Computed values

AlN(10-10), with one OH on each top Al and one H on each top N, etch step *Al + *NH + HCl(g) + H2O(g) → *Al-Cl + *NH-H + H2O(g) (HCl splitting its H-Cl bond over Al and NH, with H2O as the proton's relay), 0.93 nm² cell | r²SCAN+rVV10 (remark: the saddle covers only a later part of the step; the surface is metastable, as it has a lower form) | Al-Cl distance at the transition state (a bond that the reaction forms): 2.41 Å | O-H distance at the transition state (a bond that the reaction forms): 0.97 Å | N-H distance at the transition state (a bond that the reaction forms): 1.04 Å | scissile Cl–H bond length in the transition structure: 2.44 angstrom | scissile O–H bond length in the transition structure: 2.04 angstrom